V7Ni (Im-3m) / BEEF-vdW / density of states within about 0.2 eV of the Fermi energy: 1.343 states/eV per atom / arithmetic mean of the Voigt and Reuss shear moduli: 48.30 GPa / Hill Young's modulus E_H: 133.4 GPa / elastic stiffness c11: 290.0 GPa / elastic stiffness c12: 136.5 GPa / elastic stiffness c44: 35.10 GPa
KPdF6 (R-3m), -2.4% axial strain in the [1-100] direction / vdW-DF3-opt1 / density of states within about 0.2 eV of the Fermi energy: 1.084 states/eV per atom
Hf3Rh2PtAl3 (P-62m) / r2SCAN / density of states within about 0.2 eV of the Fermi energy: 0.441 states/eV per atom
Au3AgSn3 (Cm) / r2SCAN / density of states within about 0.2 eV of the Fermi energy: 0.350 states/eV per atom
Mn6CAs2 (P-31m), at a pressure of 10 GPa / r2SCAN / density of states within about 0.2 eV of the Fermi energy: 0.534 states/eV per atom / spin polarization near the Fermi level: -4.20 % / max. atomic spin moment m_s: 3.007 Bohr magnetons
Ni2PdCuSn4 (P-3m1) / v2-sregTM / density of states within about 0.2 eV of the Fermi energy: 0.490 states/eV per atom
ZrTl6 (Fm-3m) / r2SCAN (remark: doubtful) / density of states within about 0.2 eV of the Fermi energy: 0.479 states/eV per atom
BaY2FeO6 (R-3) / r2SCAN / density of states within about 0.2 eV of the Fermi energy: 0.467 states/eV per atom / spin polarization near the Fermi level: 100 %